Calculated properties

r2SCAN+rVV10 run on trigonal Pt2BiTe3 (P-3m1, no. 164) finished: γ (most stable face and termination) = 0.39 J m-2, electron work function for the energetically most favorable surface orientation and termination = 4.47 eV